Calculated properties

At the DFT-HSE06 level, SnAg3Ge4P6 [Fmm2] shows a calculated direct band gap of 0.75 eV.

At the DFT-r2SCAN level, the (021) surface plane of TlAu2Na [Cmcm] (remark: perhaps lowered by a distortion) shows a surface energy γ of 0.35 J/m^2.

At the DFT-r2SCAN level, Ni2Nb7Sc [P4/mmm] shows a bulk modulus B of 158 GPa.

According to r2SCAN+rVV10, 2H-VTe2 [P63/mmc] has a site magnetic moment (max.) of 1.22 μB, a net magnetization of 0.00 T and a ferromagnetic stabilization energy relative to the lowest competing magnetic order of -4 meV per magnetic atom.

At the r2SCAN, for the best-conducting or the mean polarisation level, MgK2Sb [P4/nmm] shows a lowest plasmon energy for the electric field along the most conductive direction or averaged over directions of 1.15 eV.

According to DFT-r2SCAN, the (102) surface plane of Sn2Pt2HfLu [I-42d] has a surface energy γ of 1.58 J/m^2.

According to DFT-r2SCAN, the (010) surface plane of Ag2La2Ca2Se3S3 [Pmn21] has a surface energy γ of 0.70 J/m^2.

According to DFT-r2SCAN, AlInO2 [R-3m] has a spectral bandwidth of optical hyperbolicity of 0.00 eV, a chroma C* of 9, a CIELAB L* of 63, an a* (CIE 1976 L*a*b*) of 2, a CIELAB b* of -9 and a total solar absorptance of a smooth, flat surface of 68 %.

At the r2SCAN+rVV10 level, the (210) surface plane of GaIn [P4/mmm] shows a surface energy γ of 0.49 J/m^2.

According to DFT-r2SCAN, SbN [R3m] has a formation enthalpy of 0.65 eV atom⁻¹.

According to r2SCAN+U+rVV10, Co2BeO4 [Pnma] has a four-phonon contribution to the total scattering rate of heat-carrying phonons at room temperature (BTE, r2SCAN+U) of 1.0 %, a MFP above which phonons contribute half of κ_L at room temperature from the Boltzmann transport equation with r²SCAN+U of 155.8 nm and an average κ_L at room temperature without isotope scattering (r2SCAN+U, phonon BTE) of 84.47 W/(m·K).

At the DFT-r2SCAN level, the (010) surface of LaLuSc2O6 [Pmc21] shows a valence band maximum below the vacuum level of 5.42 eV.

According to r2SCAN+U, VO(PO4) [P4/n] has a formation enthalpy of -2.40 eV atom⁻¹. As measured, VO(PO4) (phase not stated) has a formation enthalpy of -1658.5 kJ/mol (298 K).

According to DFT-r2SCAN, Be2ScC2 [P-3m1] has a cell volume per atom of 9.1 Å^3/atom.

At the DFT-r2SCAN level, WAl2N3 [I4/mmm] shows a calculated band gap of 0.00 eV.

According to r2SCAN+U, Nb2Fe2Pb3BaO12 [Pmn21] has a formation enthalpy of -2.26 eV atom⁻¹.